Simulation summary

Within r2SCAN+U, AsBaMn2O8V (Ibca, orthorhombic) is found to have a density ρ of 4.84 g/cm3 and an E_compound − E_competing phases of -7 meV per atom. Within linear response in r2SCAN, BaC12Li (P6/mmm, hexagonal) (spin-orbit: if heavy) is found to have a λe-ph of 0.39. Within r²SCAN, the (201) surface of CsRbZrTe3 (Pbcm) is found to have a surface energy per unit area of 0.19 J/m². AgCuZn2Au2Si2Te8 (P1) was studied in HSE, where its computed minimum vertical gap between the valence and conduction bands equals 1.16 eV. Within r2SCANh, AgAuGa2S4 (Pbam, orthorhombic) is found to have a ΔHf of -0.61 eV/atom. Within r²SCAN, Pa3Tc2RhSn3 (P-6) is found to have an electron velocity at the Fermi level of 2.15 10⁵ m/s. HgI3SbZn2 (Pmm2, orthorhombic) was studied in r2SCAN+rVV10, where its ΔHf equals -0.35 eV/atom. Within r²SCAN, Ti11N20 (P4/mmm) is found to have a computed E_gap of 0.00 eV. Within r²SCAN, AlB2Cr2 MAB phase is found to have a shear modulus G of 183 GPa and a Young's modulus E of 423 GPa. As measured, HgSe (F-43m) has a band gap of 0.0 eV (zero-gap material). Within DD-r2SCANH with spin-orbit coupling, cinnabar-type mercury(II) selenide is found to have a computed E_gap of 1.64 eV. Within HSE, Sr3Ca2Ge2N6 (C2/c) is found to have a magnetic moment of 0.00 μ_B/atom. Cu2Na2SSe (P-6m2, hexagonal) was studied in HSE, where its computed minimum vertical gap between the valence and conduction bands equals 1.22 eV and its bandgap calculated with spin–orbit coupling (SOC) equals 1.18 eV. Within HSE, NaOSbSr2 (P4/mmm, tetragonal) (carriers: both) is found to have a HSE06 electron effective mass along the lightest direction of 0.13 mₑ, a largest principal electron effective mass (HSE06) of 0.31 mₑ, an assured HSE06 electron DOS effective mass of 0.21 mₑ, a HSE06 Fermi surface complexity factor for electrons of 1, an assured electron Fermi-surface complexity factor Nv*K* at the HSE06 level of 1 and a HSE06 minimum direct CB1–CB2 splitting near the CBM of 1.41 eV. The (10-2) surface of MgSi (P21/m) was studied in r²SCAN, where its surface energy per unit area equals 0.82 J/m². Within r2SCAN, from the optical spectrum, I4SbSc4Se (P2/m, monoclinic) is found to have a free-carrier plasma frequency ωp of 2.52 eV. Within r2SCAN+D4, Cu2Li2LuTe4 (C2/m, monoclinic) is found to have a bulk modulus B0 of 31 GPa. Within r²SCAN, ErIrBe4 (F-43m) is found to have a density ρ of 9.38 g/cm3 and an E_compound − E_competing phases of 18 meV per atom. Ag6Zn2Si (P-62m) was studied in r²SCAN, where its magnetic moment equals 0.00 μ_B/atom. The (100) facet of CaLu2O4 (Pnma, orthorhombic) was studied in r²SCAN, where its surface energy per unit area equals 1.21 J/m². wurtzite-derived orthorhombic zinc tin nitride (Pna21, orthorhombic) (temperature: 300) was studied in r2SCAN+rVV10, where its maximum directional lattice thermal conductivity at room temperature from the Boltzmann transport equation with r2SCAN equals 49.39 W m⁻¹ K⁻¹, its average LTC at room temperature excluding isotope scattering, from r2SCAN Boltzmann transport calculations equals 56.73 W m⁻¹ K⁻¹, its τ_4ph⁻¹/τ_tot⁻¹ for heat-carrying modes (r2SCAN-BTE, T = 300 K) equals 5.6 %, its phonon mean free path at 50% cumulative lattice thermal conductivity at room temperature (BTE, r2SCAN) equals 274.1 nm, its κph,a (300 K, r2SCAN BTE) equals 47.18 W m⁻¹ K⁻¹ and its κph(300 K) parallel to b from the Peierls–Boltzmann equation at the r²SCAN level equals 47.76 W m⁻¹ K⁻¹. The (11-26) facet of BeCu2Sr (R-3m, rhombohedral) was studied in r²SCAN, where its electron work function equals 3.05 eV. Within r²SCAN, Al2Cu5Ga3SSe9 (C2, monoclinic) is found to have an average volume per atom of 21.4 Å^3/atom. Within GGA-PBEsol, AlBe4Ge3Hf4 (P-6m2, hexagonal) is found to have a shear modulus G of 97 GPa and a Young's modulus E of 235 GPa. The (11-22) facet of Mg2Pd (P6222, hexagonal) was studied in r²SCAN, where its electron work function equals 3.67 eV.